First-principles data

non-crystalline lanthanum-aluminum-oxygen (20 at.% La, 20 at.% Al and 60 at.% O), interstitial Cl atom (Cl_i), ⟨…⟩ over sites
functional: r2SCAN
remark: the same calculation in HSE06 failed its lab check; a learned potential made the glass
(0/-1) defect level above the top of the valence band: 0.34 eV

KLi4NbO5 (space group No. 2), W substitutional on Nb (W_Nb)
functional: r²SCAN with HSE06 band edges
(+1/0) defect level above the top of the valence band: 4.17 eV
(+1/0) defect level below the bottom of the conduction band: 1.42 eV
(0/-1) defect level above the top of the valence band: 5.06 eV
(0/-1) defect level below the bottom of the conduction band: 0.53 eV

CaSc2TiO6 (space group No. 146), vacant Ti site (Va_Ti)
functional: HSE06
(0/-2) defect level above the top of the valence band: 1.81 eV
(0/-2) defect level below the bottom of the conduction band: 3.40 eV

Cu2BeSiTe4 (space group I-42m), P on Si's site
functional: HSE06
(+1/0) defect level above the top of the valence band: 0.09 eV
(+1/0) defect level below the bottom of the conduction band: 0.72 eV
(0/-1) defect level above the top of the valence band: 0.47 eV
(0/-1) defect level below the bottom of the conduction band: 0.35 eV

CaB4S7 (space group No. 31), B interstitial (B_i)
functional: DD-RSH-CAM
remark: further charges may be stable
(+3/+2) defect level above the top of the valence band: 0.94 eV
(+3/+2) defect level below the bottom of the conduction band: 3.25 eV
(+2/+1) defect level above the top of the valence band: 2.03 eV
(+2/+1) defect level below the bottom of the conduction band: 2.15 eV
(+1/-1) defect level above the top of the valence band: 2.38 eV
(+1/-1) defect level below the bottom of the conduction band: 1.80 eV

MgHgSn2As4 (space group No. 82), vacant Hg site (Va_Hg)
functional: HSE06
remark: further charges may be stable
(0/-2) defect level above the top of the valence band: 0.22 eV
(0/-2) defect level below the bottom of the conduction band: 0.24 eV

B6P (space group No. 166), Ge substitutional on P (Ge_P)
functional: HSE06
(0/-1) defect level above the top of the valence band: 0.66 eV
(0/-1) defect level below the bottom of the conduction band: 2.55 eV

CuIn2PS2 (space group No. 119), N substitutional on S (N_S)
functional: HSE06
remark: further charges may be stable
(0/-1) defect level above the top of the valence band: 0.48 eV
(0/-1) defect level below the bottom of the conduction band: 0.49 eV

Zn3Se2S (space group No. 9), Gd substitutional on Zn (Gd_Zn), on the 4a site, fractional coordinates 0, 0.08, 0
functional: r²SCAN with HSE06 band edges
remark: 4f levels left out
(+1/0) defect level above the top of the valence band: 2.65 eV
(+1/0) defect level below the bottom of the conduction band: 0.03 eV

zircon-type LuVO4 (space group No. 141), Cl substitutional on O (Cl_O)
functional: r²SCAN with HSE06 band edges
remark: further charges may be stable
(+1/0) defect level above the top of the valence band: 3.36 eV

α-quartz SiO2 (space group No. 154), Al–Al complex (Al_Si–Al_Si)
functional: r2SCAN
remark: the host may rearrange around Al_Si–Al_Si(+1)
(+1/0) defect level above the top of the valence band: -0.17 eV

YP5O14 (space group No. 15), O interstitial (O_i)
functional: r²SCAN with HSE06 band edges
(+2/+1) defect level above the top of the valence band: 0.20 eV

MgIn2SnAs4 (space group I-42m), O on As's site
functional: HSE06
(+1/-1) defect level above the top of the valence band: 0.78 eV
(+1/-1) defect level below the bottom of the conduction band: 0.14 eV

YSc5N6 (space group No. 12), N interstitial (N_i)
functional: r²SCAN with HSE06 band edges
remark: further charges may be stable
(+3/+2) defect level above the top of the valence band: 0.04 eV
(+3/+2) defect level below the bottom of the conduction band: 0.91 eV
(+2/+1) defect level above the top of the valence band: 0.13 eV

Cs3Y(PO4)2 (space group No. 4), vanadium substitutional on Y, on the 2a site, fractional coordinates 0.16, 0.15, 0.66
functional: DD-RSH-CAM
(+2/+1) defect level above the top of the valence band: 1.04 eV

Ba2ScSbO6 (space group Fm-3m), W on Sb's site
functional: r²SCAN with HSE06 band edges
(+1/0) defect level above the top of the valence band: 3.94 eV
(+1/0) defect level below the bottom of the conduction band: 1.40 eV
(0/-1) defect level above the top of the valence band: 4.33 eV
(0/-1) defect level below the bottom of the conduction band: 1.01 eV
(-1/-2) defect level above the top of the valence band: 4.71 eV
(-1/-2) defect level below the bottom of the conduction band: 0.63 eV